With HISS, we obtain for titanium substituting for aluminum together with added hydrogen near the amorphous Al2O3/amorphous InGaZnO4 interface (1.3 Å into the amorphous Al2O3 from interface 1) (remark: one site in one model; not checked against measurements) a binding energy (positive if bound) relative to a free H atom (charge 0 before and after) of 0.59 eV.
With hybrid DFT (HSE06), we obtain for a Ga dangling bond (backed by three N) with added H near the interface of SiO2 on GaN(1-100) (0.7 Å into the GaN from interface 2) (remark: one site in one model; a lower structure may be missing; a form with H as a separate proton is probably lower; not checked against measurements) a binding energy (positive if bound) relative to a free H atom (charge 0 before and after) of 3.28 eV and a binding energy (positive if bound) relative to a free H atom (Fermi level at the VBM of GaN) of 0.37 eV.
Calculations on Al on Ga's site with added H near the interface of amorphous SiO2 on β-Ga2O3(-201) (2.5 Å into the β-Ga2O3 from interface 1) with DFT (r2SCAN) (remark: one site in one model; not checked against measurements) yield a binding energy (positive if bound) relative to a free H atom (charge +1 before and after) of 4.69 eV, a binding energy (positive if bound) relative to a free H atom (Fermi level at mid-gap of β-Ga2O3) of 3.21 eV and a binding energy (positive if bound) relative to a free H atom (Fermi level at the CBM of β-Ga2O3) of 1.70 eV.
With hybrid DFT (HSE06), we obtain for N_Si + H near the HfO2/Si(001) interface (1.8 Å into the Si from interface 1, the upper (001) face of Si against HfO2) (remark: one site in one model; includes a wider rearrangement of the stack; its depth differs with its charge; not checked against measurements) a binding energy (positive if bound) relative to a free H atom (charge 0 before and after) of 4.94 eV, a binding energy (positive if bound) relative to a free H atom (Fermi level at the VBM of Si) of 4.04 eV, a binding energy (positive if bound) relative to a free H atom (Fermi level at mid-gap of Si) of 3.47 eV and a binding energy (positive if bound) relative to a free H atom (Fermi level at the CBM of Si) of 2.91 eV.
Calculations on the nitrogen vacancy with an added hydrogen atom near the interface of Al2SiO5 deposited on GaN(0001) (0.8 Å into the GaN from interface 2, the N face, (000-1), of GaN against Al2SiO5) with DFT (r2SCAN) (remark: one site in one model; its depth differs with its charge; not checked against measurements) yield a binding energy (positive if bound) relative to a free H atom (charge -1 before and after) of 2.80 eV.
With HISS, we obtain for a dangling bond on a Si atom bonded to three N, with H added, near the interface of Si3N4 on the polar orientations of Al0.25Ga0.75N (1.0 Å into the amorphous Si3N4 from interface 2, the N face, (000-1), of Al0.25Ga0.75N against Si3N4) (remark: one site in one model; a lower structure may be missing; not checked against measurements) a binding energy (positive if bound) relative to a free H atom (Fermi level at mid-gap of Al0.25Ga0.75N) of 2.75 eV and a binding energy (positive if bound) relative to a free H atom (Fermi level at the CBM of Al0.25Ga0.75N) of 3.45 eV.
Calculations on a Si vacancy with added H near the interface of pseudomorphic Si0.5Ge0.5 on Si(001) (3.4 Å into the Si from interface 1) with hybrid DFT (HSE06) (remark: one site in one model; the defect moves or rebonds away from this site; not checked against measurements) yield a binding energy (positive if bound) relative to a free H atom (charge -1 before and after) of 3.01 eV.
With HISS, we obtain for carbon substituting for oxygen together with added hydrogen near the amorphous Al2O3/amorphous InGaZn4O7 interface (6.6 Å into the amorphous InGaZn4O7 from interface 1) (remark: one site in one model; the passivant doesn't stay bonded at the defect; includes a wider rearrangement of the stack; not checked against measurements) a binding energy (positive if bound) relative to a free H atom (Fermi level at the CBM of amorphous InGaZn4O7) of 3.09 eV.
Calculations on copper substituting for gallium together with added hydrogen near the amorphous SiO2/amorphous InGaZnO4 interface (2.8 Å into the amorphous InGaZnO4 from interface 1) with hybrid DFT (HSE06) (remark: one site in one model; a broken-symmetry spin state; not checked against measurements) yield a binding energy (positive if bound) relative to a free H atom (Fermi level at the VBM of amorphous InGaZnO4) of 5.15 eV.
With hybrid DFT (HSE06), we obtain for S_C with additional H in the near-interface region of SiO2/4H-SiC(11-20) (2.2 Å into the 4H-SiC from interface 1) (remark: one site in one model; not checked against measurements) a binding energy (positive if bound) relative to a free H atom (charge +1 before and after) of 2.84 eV, a binding energy (positive if bound) relative to a free H atom (charge 0 before and after) of 1.14 eV, a binding energy (positive if bound) relative to a free H atom (charge -1 before and after) of 2.03 eV, a binding energy (positive if bound) relative to a free H atom (Fermi level at mid-gap of 4H-SiC) of 2.72 eV and a binding energy (positive if bound) relative to a free H atom (Fermi level at the CBM of 4H-SiC) of 1.64 eV.
With HISS, we obtain for an H-decorated V_Si near the Si3N4/Si(001) interface (1.2 Å into the Si from interface 1) (remark: one site in one model; includes a wider rearrangement of the stack; the carrier is trapped on other atoms nearby; not checked against measurements) a binding energy (positive if bound) relative to a free H atom (charge -1 before and after) of 4.14 eV, a binding energy (positive if bound) relative to a free H atom (charge -2 before and after) of 1.38 eV, a binding energy (positive if bound) relative to a free H atom (Fermi level at mid-gap of Si) of 4.14 eV and a binding energy (positive if bound) relative to a free H atom (Fermi level at the CBM of Si) of 4.10 eV.
With HISS, we obtain for W on Ga's site with added H near the interface of amorphous Al2O3 on β-Ga2O3(-201) (7.0 Å into the β-Ga2O3 from interface 1) (remark: one site in one model; the passivant doesn't stay bonded at the defect; its depth differs with its charge; not checked against measurements) a binding energy (positive if bound) relative to a free H atom (charge +2 before and after) of 2.17 eV, a binding energy (positive if bound) relative to a free H atom (charge +1 before and after) of 1.47 eV and a binding energy (positive if bound) relative to a free H atom (Fermi level at the VBM of β-Ga2O3) of 4.90 eV.
Calculations on N on O's site with added H near the interface of amorphous HfO2 on amorphous In3GaZn2O8 (2.6 Å into the amorphous In3GaZn2O8 from interface 1) with hybrid DFT (HSE06) (remark: one site in one model; not checked against measurements) yield a binding energy (positive if bound) relative to a free H atom (charge 0 before and after) of 4.52 eV and a binding energy (positive if bound) relative to a free H atom (Fermi level at the CBM of amorphous In3GaZn2O8) of 3.54 eV.